First-principles data

At the r²SCAN level, Y2SiCrO8 (space group I-4) (remark: doubtful) shows a hole effective mass mh* harmonically averaged over directions of 4.111 m_e.
According to GGA-PBEsol, CsLaS2 (space group R-3m) (+0.8% biaxial strain in the (11-20) plane) has an average volume per atom of 31.9 Å³/atom.
At the GGA-PBEsol level, Mg2Zn3SSe4 (space group R3m) ((10-10) plane strained biaxially by +1.5%) shows a hole effective mass mh* harmonically averaged over directions of 0.342 m_e, a strain energy of 3.023 meV atom⁻¹ and a mean in-plane normal stress in the tension-positive convention of 1.448 GPa.
At the PET-OMAD-S (machine-learned potential) level, Mo3CAs (space group Cmcm) shows a bulk modulus K of 216 GPa.
According to rev-vdW-DF2, Ta2Sn3S6Se4 (space group P3m1) has an average DOS within approximately ±0.4 eV of the Fermi level of 0.289 states/eV per atom.
According to HSE, Sr2MoO5 (space group C2) has a crystal density of 4.181 g/cc, an average nearest-neighbor distance of 1.986 Å, a cell parameter a of 10.76 Å, a length of lattice vector b of 4.705 Å, a lattice constant c of 6.595 Å and a β angle of the conventional unit cell of 123.4 degrees.
At the HSE level, CrSI (space group Pmmn) shows a net magnetic moment μ of 1.00 μB/atom.
According to MACE-MPA-0+D3(BJ) (machine-learned potential), ZrS2 (space group P63mc) ((0001) plane strained biaxially by +0.5%) has an average volume per atom of 22.6 Å³/atom.
At the GGA-PBEsol level, TiMo6 (space group Fmmm) shows an average DOS within approximately ±0.2 eV of the Fermi level of 0.707 states/eV per atom, a shear modulus (VRH average) of 105.0 GPa, an E_Hill of 276.3 GPa, a Poisson's ratio from the Hill-averaged bulk and shear moduli of 0.316, a longitudinal wave velocity of the polycrystalline aggregate of 6.359 km s⁻¹ and a polycrystalline transverse sound velocity of 3.300 km s⁻¹.
At the r²SCAN level, RuZn7 (space group Fm-3m) (uniaxial strain ε = +2% along [001]) (remark: doubtful) shows a strain energy of 1.971 meV atom⁻¹.
At the r²SCAN level, W2CoNiSi2 (space group R-3m) shows a formation energy per atom of 0.21 eV per atom.
According to GGA-PBEsol, NbZr2TiN2 (space group Amm2) has an average DOS within approximately ±0.2 eV of the Fermi level of 0.459 states/eV per atom.